## GaBP₂ [P-6m2]
hybrid DFT (HSE06) results
theoretical energy gap: 1.46 eV

## ScPb₂SbO₆ [P4/mmm], ordering with P4/mmm symmetry, 67% of pairs unlike
DFT (PBE) results
V/N: 13.8 Å3/atom